Computed values

Q: What does transition-state theory on rev-vdW-DF2//r2SCAN+rVV10 give for the reaction [C4H12NSi]* + Mo(cht)(CO)3 → [C4H12NSi]Mo(cht)(CO)2* + CO (Mo(cht)(CO)3 = tricarbonyl(cycloheptatriene)molybdenum) at a full inhibitor layer of bis(dimethylamino)dimethylsilane (bound by SiMe2(NMe2)2 + H* → SiC4H12N* + C2H7N; 2.1 per nm²) on amorphous SiO₂ surface with an OH density of 4.1 nm⁻² (A = 1.45 nm², P = 10 Pa) (remark: not checked against measurements; from a constrained structure, not a true saddle; one patch of a glass that a learned potential made; the reference layer relaxed to a lower form; the slab has a lower form; with estimated vibrations)?
A: The log10 of the net turnover frequency in s⁻¹ at 150 °C, neglecting competing reactions is -11.6, the log10 of the net turnover frequency in s⁻¹ at 250 °C, neglecting competing reactions is -9.7 and the log10 of the net turnover frequency in s⁻¹ at 350 °C, neglecting competing reactions is -8.3.

Q: What does transition-state theory on r2SCAN+rVV10 give for the reaction N-H* + MoO2Cl2 → N-MoO2Cl* + HCl at a full inhibitor layer of 1,2,4-triazole (bound by triazole + NH2* → C2H2N3* + NH3; 3.4 per nm²) on amorphous Si₃N₄ surface with 4.3 NH₂ nm⁻² and 4.3 NH nm⁻² (A = 1.16 nm², P = 10 Pa) (remark: not checked against measurements; its edge-sharing tetrahedra may be unusually reactive; one patch of a glass that a learned potential made; other bonds change too; the slab has a lower form; with estimated vibrations)?
A: The log10 of the net turnover frequency in s⁻¹ at 250 °C, neglecting competing reactions is -4.8, the log10 of the net turnover frequency in s⁻¹ at 400 °C, neglecting competing reactions is -3.9 and the log10 of the net turnover frequency in s⁻¹ at 550 °C, neglecting competing reactions is -3.2.

Task: estimate the transition-state theory on r2SCAN+rVV10 result for the reaction Hf(NMe2)4 → Hf(NMe2)3* + NMe2* (Hf(NMe2)4 = tetrakis(dimethylamido)hafnium) at a full inhibitor layer of trimethoxy(phenyl)silane (bound by SiPh(OMe)3 → SiC9H13O3* + ½ H2; 1.3 per nm²) on clean tungsten (110) surface (A = 1.48 nm², P = 10 Pa) (remark: not checked against measurements; the product can fall back, so it assumes a further step that takes 1 s; with estimated vibrations).
Answer: log10 of the net turnover frequency in s⁻¹ at 150 °C, neglecting competing reactions -7.6, log10 of the net turnover frequency in s⁻¹ at 250 °C, neglecting competing reactions -7.6 and log10 of the net turnover frequency in s⁻¹ at 350 °C, neglecting competing reactions -8.8

Q: What does transition-state theory on rev-vdW-DF2//r2SCAN+rVV10 give for the reaction MoCl5 → MoCl4* + Cl* at a full inhibitor layer of 3-hexyne (bound by hexyne → C6H9* + ½ H2; 2.7 per nm²), less one molecule per cell, on clean copper (111) surface (A = 1.48 nm², P = 10 Pa) (remark: not checked against measurements; an unconfirmed saddle; the inhibitors move aside, over an unknown barrier; the product can fall back, so it assumes a further step that takes 1 s; with estimated vibrations)?
A: The log10 of the net turnover frequency in s⁻¹ at 250 °C, neglecting competing reactions is -1.0, the log10 of the net turnover frequency in s⁻¹ at 400 °C, neglecting competing reactions is -0.7 and the log10 of the net turnover frequency in s⁻¹ at 550 °C, neglecting competing reactions is -0.5.

Q: What does transition-state theory on r2SCAN+rVV10 give for the reaction Ru(EtCp)2 → C14H17Ru* + H* (by C-H scission; Ru(EtCp)2 = bis(ethylcyclopentadienyl)ruthenium) at a full inhibitor layer of benzenethiol (bound by PhSH → C6H5* + S* + ½ H2; 1.9 per nm²) on bare Ru(0001) (1.57 nm² cell, gas at 10 Pa) (remark: not checked against measurements; an unconfirmed saddle; the inhibitors move aside, over an unknown barrier; with estimated vibrations)?
A: The log10 of the net turnover frequency in s⁻¹ at 150 °C, neglecting competing reactions is -28.7, the log10 of the net turnover frequency in s⁻¹ at 250 °C, neglecting competing reactions is -23.5 and the log10 of the net turnover frequency in s⁻¹ at 350 °C, neglecting competing reactions is -20.0.

Task: estimate the transition-state theory on r2SCAN+rVV10 result for the reaction O-H* + MoCp2H2 → O-MoH(C5H5)2* + H2 (MoCp2H2 = bis(cyclopentadienyl)dihydridomolybdenum) on amorphous WO3 with 4.1 OH per nm² (a model of tungsten's native oxide) (1.46 nm² cell, gas at 10 Pa) (remark: this method missed its lab check on sticking probabilities; an upper limit; from a constrained structure, not a true saddle; its electronic state is in doubt; one patch of a glass that a learned potential made; with estimated vibrations).
Answer: log10 of the net turnover frequency in s⁻¹ at 150 °C, neglecting competing reactions -16.5, log10 of the net turnover frequency in s⁻¹ at 250 °C, neglecting competing reactions -12.7, log10 of the net turnover frequency in s⁻¹ at 350 °C, neglecting competing reactions -10.9 and log10 of the net turnover frequency in s⁻¹ at 450 °C, neglecting competing reactions -9.5

Task: estimate the transition-state theory on r2SCAN+rVV10 result for the reaction nPrCOOH → C4H7O* + O* + H* (in which further bonds part too; nPrCOOH = butanoic acid) on clean molybdenum (110) surface (A = 1.12 nm², P = 10 Pa) (remark: this method missed its lab check on sticking probabilities; other bonds change too).
Answer: log10 of the net turnover frequency in s⁻¹ at 150 °C, neglecting competing reactions 4.4, log10 of the net turnover frequency in s⁻¹ at 250 °C, neglecting competing reactions 4.4, log10 of the net turnover frequency in s⁻¹ at 350 °C, neglecting competing reactions 4.4 and log10 of the net turnover frequency in s⁻¹ at 450 °C, neglecting competing reactions 4.3

Q: What does transition-state theory on r2SCAN+rVV10 give for the reaction O-[C4H12NSi]* + Hf(MeCp)2Me(OMe) → O-Hf(MeCp)2(OMe)* + [C4H12NSi]Me (Hf(MeCp)2Me(OMe) = methoxo(methyl)bis(methylcyclopentadienyl)hafnium) at a full inhibitor layer of bis(dimethylamino)dimethylsilane (bound by SiMe2(NMe2)2 + H* → SiC4H12N* + C2H7N; 1.7 per nm²) on amorphous HfO₂ surface with an OH density of 6.7 nm⁻² (A = 1.19 nm², P = 10 Pa) (remark: not checked against measurements; from a constrained structure, not a true saddle; one patch of a glass that a learned potential made; other bonds change too; the final products' energy is unknown; with estimated vibrations)?
A: The log10 of the net turnover frequency in s⁻¹ at 150 °C, neglecting competing reactions is -43.2, the log10 of the net turnover frequency in s⁻¹ at 250 °C, neglecting competing reactions is -35.8 and the log10 of the net turnover frequency in s⁻¹ at 350 °C, neglecting competing reactions is -30.7.

Task: estimate the transition-state theory on rev-vdW-DF2//r2SCAN+rVV10 result for the reaction [C2H3O2]* + HfCl4 → Cl* + [C2H3O2]HfCl3* at a full inhibitor layer of acetic acid (bound by AcOH + OH* → C2H3O2* + H2O; 4.1 per nm²) on amorphous MoO₃ slab with a surface OH density of 4.1 per nm², modeling the native oxide on molybdenum (A = 1.46 nm², P = 10 Pa) (remark: not checked against measurements; a lower path may exist; a structure isn't fully relaxed; a surface atom is drawn up, over an unknown barrier; from a constrained structure, not a true saddle; in the adsorbed product the ligand only bridges to the surface; one patch of a glass that a learned potential made; other bonds change too; the product can fall back, so it assumes a further step that takes 1 s; the reference layer relaxed to a lower form; with estimated vibrations).
Answer: log10 of the net turnover frequency in s⁻¹ at 150 °C, neglecting competing reactions -2.1, log10 of the net turnover frequency in s⁻¹ at 250 °C, neglecting competing reactions -4.4 and log10 of the net turnover frequency in s⁻¹ at 350 °C, neglecting competing reactions -5.9

Task: estimate the transition-state theory on r2SCAN+rVV10 result for the reaction Mo(CO)6 → Mo(CO)5* + CO at a full inhibitor layer of aniline (bound by aniline + OH* → C6H6N* + H2O; 4.5 per nm²) on amorphous Al₂O₃ surface with an OH density of 7.2 nm⁻² (A = 1.11 nm², P = 10 Pa) (remark: not checked against measurements; from a constrained structure, not a true saddle; one patch of a glass that a learned potential made; the final products' energy is unknown; the slab has a lower form; with estimated vibrations).
Answer: log10 of the net turnover frequency in s⁻¹ at 150 °C, neglecting competing reactions -87.4, log10 of the net turnover frequency in s⁻¹ at 250 °C, neglecting competing reactions -70.8 and log10 of the net turnover frequency in s⁻¹ at 350 °C, neglecting competing reactions -59.4

Q: What does transition-state theory on rev-vdW-DF2//r2SCAN+rVV10 give for the reaction [C5H4N]* + MoCl5 → Cl* + [C5H4N]MoCl4* at a full inhibitor layer of pyridine (bound by pyridine → C5H4N* + ½ H2; 4.5 per nm²), less one molecule per cell, on clean (100) surface of TiN (A = 1.78 nm², P = 10 Pa) (remark: not checked against measurements; in the adsorbed product the ligand only bridges to the surface; other bonds change too; the product can fall back, so it assumes a further step that takes 1 s; with estimated vibrations)?
A: The log10 of the net turnover frequency in s⁻¹ at 250 °C, neglecting competing reactions is -10.5, the log10 of the net turnover frequency in s⁻¹ at 400 °C, neglecting competing reactions is -8.1 and the log10 of the net turnover frequency in s⁻¹ at 550 °C, neglecting competing reactions is -7.5.

Q: What does transition-state theory on optB88-vdW//r2SCAN+rVV10 give for the reaction Mo(NMe2)4 → Mo(NMe2)3* + NMe2* (opening one of the surface's Si-Si bonds; Mo(NMe2)4 = tetrakis(dimethylamido)molybdenum) on H-passivated Si(100)-2×1 with each dimer atom bonded to one H (A = 1.18 nm², P = 10 Pa) (remark: r2SCAN+rVV10 missed its lab check on sticking probabilities; a higher saddle may lie on the way; a structure isn't fully relaxed; an electron probably moves on adsorption; an unconfirmed saddle; crowded by its periodic images; the product can fall back, so it assumes a further step that takes 1 s; with estimated vibrations)?
A: The log10 of the net turnover frequency in s⁻¹ at 150 °C, neglecting competing reactions is -6.3, the log10 of the net turnover frequency in s⁻¹ at 250 °C, neglecting competing reactions is -7.8, the log10 of the net turnover frequency in s⁻¹ at 350 °C, neglecting competing reactions is -8.8 and the log10 of the net turnover frequency in s⁻¹ at 450 °C, neglecting competing reactions is -9.5.

Q: What does transition-state theory on rev-vdW-DF2//r2SCAN+rVV10 give for the reaction C2H5O* → C2H4 + O* + H* at a full inhibitor layer of ethanol (bound by EtOH + OH* → C2H5O* + H2O; 4.5 per nm²) on m-ZrO₂(1̄11) hydroxylated with 4.5 bridging OH nm⁻² (1.33 nm² supercell) (remark: r2SCAN+rVV10 missed its lab check on layers' densities and losses)?
A: The log10 of the net turnover frequency in s⁻¹ at 150 °C, neglecting competing reactions is -6.7, the log10 of the net turnover frequency in s⁻¹ at 250 °C, neglecting competing reactions is -3.0, the log10 of the net turnover frequency in s⁻¹ at 350 °C, neglecting competing reactions is -0.5 and the log10 of the net turnover frequency in s⁻¹ at 450 °C, neglecting competing reactions is 1.4.